Compound  Space group  Theory  Permittivity at 633 nm (ε1)  Permittivity at 633 nm (ε2)
Ni4ZnSn  C2/m  r2SCAN meta-GGA  -5.9  12
NiPd4Au  Pmmm  r2SCAN meta-GGA  -12  20
NaEuS2  R-3m  r2SCAN meta-GGA  3.3  2.5
Ti6MnRu5  Immm  r2SCAN meta-GGA  29  37
ScZr2Al2  P4/mbm  r2SCAN meta-GGA  0.72  12
1T-vanadium(IV) selenide  -  r2SCAN+rVV10  4.0  16
Sr3Au4Si2  C2/m  r2SCAN meta-GGA  -4.0  13
Sc4Sb2AsSe  P2/m  r2SCAN meta-GGA  6.7  11
Y6BiSe3S2  C2/m  r2SCAN meta-GGA  -2.6  4.7
Hf2Co2Ga  Immm  r2SCAN meta-GGA  -1.1  20
Pd8In2Sb  C2/m  r2SCAN meta-GGA  -6.2  14
La3Pd7Ge2  I4/mmm  r2SCAN meta-GGA  2.7  18